1. beta-gallium sesquioxide, Va<sub>O</sub>–C<sub>O</sub> center, charge state -2, on 4-fold and 3-fold coordinated O sites, C1 symmetry: PBEsol at r2SCAN's lattice mean distance from C to 2 Ga neighbours (for the defect's C) 1.902 Å